Computed values

HSE06 run on CdMgTe2 (space group I-42d, no. 122) finished: density = 4.713 g/cm³, mean distance to the nearest neighbour = 2.809 Å, lattice constant a = 6.508 Å, lattice constant c = 13.04 Å, mean distance from Te to its 4 nearest neighbours = 2.820 Å
r2SCAN run on Co3FeB2 (space group Fmm2, no. 42) finished: density = 8.053 g/cm³, mean distance to the nearest neighbour = 2.115 Å, lattice constant a = 4.141 Å, lattice constant b = 7.201 Å, lattice constant c = 7.033 Å, mean distance from Fe to its 15 nearest neighbours = 2.468 Å